Computed values

At the PBE0-D3(BJ)//ωB97X-D3(BJ) level, the gas-phase dissociative electron attachment e⁻ + SiH2(OEt)2 → SiH2(OEt)⁻ + OEt (remark: not checked against measurements; a structure keeps a stray imaginary mode) shows a thermochemical onset at 0 K of 3.48 eV. According to ωB97X-D3(BJ), gaseous SeCl(NMe2) (name: chloro(dimethylamido)selenium) has a Hirshfeld charge on Se of 0.17 e, a Hirshfeld charge on Cl of -0.17 e and a NMe₂ fragment Hirshfeld charge of -0.01 e. At the transition-state theory on r2SCAN+rVV10 level, tetrakis(dimethylamido)hafnium adsorbed on a full inhibitor layer of 1-hexyne (bound by BuCCH → C6H9* + ½ H2; 5.4 per nm²) on clean tungsten (110) surface (1.48 nm² surface unit cell, gas-phase pressure of 10 Pa) (remark: not checked against measurements; with estimated vibrations) shows a log10 of the equilibrium fractional coverage of the molecular (non-dissociated) precursor state at 250 °C, ignoring its reactions of -9.7. According to r²SCAN, a defect pair of Hf-site Si and Hf-site Lu (Si_Hf–Lu_Hf) in baddeleyite-type HfO2 (charge -1, C1 symmetry, local vibrational mode: the 2nd highest of 2, mainly a stretch of O-Si) (remark: its lab check passed, but had no case like this; may lie within the host's longitudinal optical band) has a harmonic vibrational frequency of 862 cm^-1, an ω_harm (defect ²⁸Si → ³⁰Si) of 856 cm^-1 and an ω_harm (¹⁶O→¹⁸O, one O at 1.66 Å from defect Si) of 839 cm^-1. At the r2SCAN+rVV10 level, polar orthorhombic (Pca21) Hf0.5Zr0.5O2 with Ga on 6.25% of the cation sites and compensating vacancies on 1.56% of the O sites ((111) film, +1% biaxial strain, Hf15Zr15Ga2O63 SQS cell, homogeneous polarization switching with polar and spacer layers interchanged) (remark: this method missed its lab check; real films switch at far lower fields) shows an Ec,int from the path's maximum slope, forward direction of 9.3 MV/cm and an Ec (intrinsic, max. path slope, backward) of 6.2 MV/cm. At the r2SCAN+rVV10//rev-vdW-DF2 level, the reaction Ru(C2H5)Cp(CO)2* + O* → Ru(C2H5)(CO)2* + cyclo[CH(O)CHCHCHCH]* on Ru(0001) (remark: this method puts whole depositions too far uphill) shows a reaction energy for separately adsorbed reactants and products of 0.29 eV. According to PBEsol, wurtzite AlN containing 25 at.% yttrium relative to total cations (zero stress, single Al36Y12N48 SQS, monodomain state) (remark: not checked against measurements) has a stiffness tensor element c11 of 271 GPa, a stiffness tensor element c12 of 132 GPa, a stiffness tensor element c13 of 117 GPa, a stiffness tensor element c33 of 240 GPa and a stiffness tensor element c44 of 81 GPa. According to LDA on rescaled PBEsol geometries, a single B-step kink (close-packed step, triangular microfacet) on (111) of Pt in Fm-3m, #225 (modeled as a stepped and kinked (17 19 9) surface, not reconstructed, inter-kink distance = 12.5 Å, terrace width = 8.0 Å) (remark: the same calculation in r2SCAN+rVV10 missed its lab check; not converged with the slab's thickness or the k-mesh) has a kink formation energy Ek of 270 meV, an estimated mean kink–kink distance for noninteracting thermal kinks at T = 25 °C of 5000 nm, an estimated mean kink–kink distance for noninteracting thermal kinks at T = 200 °C of 100 nm and an estimated mean kink–kink distance for noninteracting thermal kinks at T = 400 °C of 15 nm. According to HSE06-D3//r2SCAN+rVV10, HfCl4 adsorption on clean Ia-3 In2O3(111) (coverage 0.56 per nm², reacted: split into HfCl3 (on In and O) and Cl (on In), 1 Hf-Cl bond opened) (remark: not checked against measurements; other products may be lower) has a ΔE_ads, reactive, from the gas phase (exothermic < 0) of -3.79 eV. According to DD-PBE0 on HSE06 geometries, Sb on N's site in β-Si3N4 in P63/m (charge -1, spin 1/2, on the N site with 3 Si at a mean 1.74 Å, about Cs symmetry, nucleus: Si with 3 N at 1.76 to 1.83 Å and 1 Sb at 2.36 Å, with the most spin) (remark: this charge is never the stable one; the isotropic part lacks core polarization) has an A_iso(²⁹Si) of -472 MHz and a ²⁹Si dipolar hyperfine coupling T (A∥ = a_iso + 2T) of -31.4 MHz. At the PBEsol level, rock-salt MgO with 2 Be for Mg in 16 formula units (one quasi-random cell, (001) film clamped to the lattice of NbN, space group P1) (remark: not checked against measurements) shows a computed bandgap of 4.0 eV. At the r2SCAN+rVV10 level, the reaction MoOF4 → MoOF3* + F* at a full inhibitor layer of butanethiol (bound by BuSH → C4H9S* + ½ H2; 5.6 per nm²) on bare TiN(100) (1.78 nm² cell) (remark: other bonds change too; the inhibitors move aside, over an unknown barrier; the reference layer relaxed to a lower form) shows a transition-state Bader charge of the reacting Ti atom of 1.92 e, a transition-state Bader charge of the reacting Mo atom of 2.11 e and a transition-state Bader charge of the reacting F atom of -0.72 e. According to HSE06 ΔSCF on r2SCAN+rVV10 geometries, a Si atom (in C3H9Si; bonded to 3 C, and to Ge of the surface) of the adsorbed product of the step SiMe3(NMe2) → SiMe3* + NMe2* on p(2×2) asymmetric-dimer reconstruction of clean Ge(100) (at a coverage of 0.78/nm²) (remark: not checked against measurements; the product may have lower forms) has a Si 2p3/2 binding energy minus that of Si coordinated by one N and 3 C in gas-phase N-(trimethylsilyl)dimethylamine of -1.16 eV. At the r²SCAN level, H interstitial in low-density amorphous InGaZnO4 (4.75 g/cm³) (168-atom model no. 6, EF = E_CBM, chemical potential from ½H2) (remark: a learned potential made the glass; the activation energy is too high, to judge by measurements) shows a formation plus migration energy for long-range diffusion, from the lowest-energy site, charge state +1 of 0.33 eV. At the r2SCAN on HSE06 geometries level, a vacancy on the Si sublattice (V_Si) in zircon-type HfSiO4 (charge state -3, total spin 1/2, point group approx. Cs) (remark: this charge is never the stable one) shows a spin population summed over all Hf atoms of -0.01 electrons, a spin population summed over all O atoms of 1.00 electrons and a spin population summed over all Si atoms of 0.01 electrons. At the DD-RSH-CAM level, Al-site Gd (Gd_Al) in wurtzite AlN shows a zero-phonon line (ZPL) for electron capture at q = +1 of 5.52 eV, a Franck–Condon shift for electron capture at charge +1 of 0.81 eV, a mean phonon energy of the q → q − 1 electron-capture transition with q = +1 of 73 meV, a Huang–Rhys factor (lower bound) for electron capture in the +1 charge state of 11.1, a classical barrier for electron capture by multiphonon emission at a center of charge +1 of 6.85 eV and a PL peak position for radiative electron capture by the +1 charge state of 4.71 eV.